DFT results

m-HfO₂(1̄11) fluorinated to 18.3 F atoms/nm², one impact of a neutral 50 eV Ne atom, θ_i = 0°, b = 1.14 Å from F at +1.0 Å and 1.30 Å from Hf at −0.5 Å relative to the top, T_slab = 0 K
functional: r²SCAN+rVV10 on r²SCAN geometries
remark: not checked against measurements; one trajectory, not a mean
lasting energy change (of the relaxed slab holding the Ne and whatever left it, at rest, over the untouched slab and the free projectile): 1.59 eV

Si(100)-(2×1):F with one F per dimer Si atom, one impact of a neutral 75 eV Ar atom, θ_in = 0°, aimed 0.1 Å from the topmost atom, here F, along a line 0.11 Å from F 1.5 Å above the top and 0.60 Å from Si in the top level, surface at 0 K
functional: PBEsol on r²SCAN geometries
remark: not checked against measurements; an atom ended towards the impact's periodic image; the slab is thin for this impact; not converged with the k-mesh; one trajectory, not a mean
lasting energy change (of the relaxed slab and whatever left it, at rest, over the untouched slab and the free projectile): 15.43 eV